First-principles data

- amorphous InGaZnO4 (a-InGaZnO4), O atom (bonded to 3 Ga; 3.59 Å from the defect) at interstitial H (charge +1; as a hydroxyl; nearest metals Zn at 2.2 Å, In at 2.6 Å, Ga at 2.7 Å, In at 2.8 Å and Ga at 2.9 Å): r²SCAN (remark: such values missed their lab check; a learned potential made the glass) ¹⁷O QCC (C_Q) 5.91 MHz, quadrupolar asymmetry parameter ηQ 0.13